Simulation summary

Within PET-MAD-S 1.6 (machine-learned potential), V2CS (P63/mmc) is found to have a G_Hill of 107.3 GPa, an aggregate Young's modulus Y (VRH) of 268.4 GPa, a single-crystal elastic constant C11 of 304.8 GPa, a single-crystal elastic constant C12 of 112.9 GPa, a single-crystal elastic constant C13 of 106.5 GPa and a single-crystal elastic constant C33 of 355.1 GPa.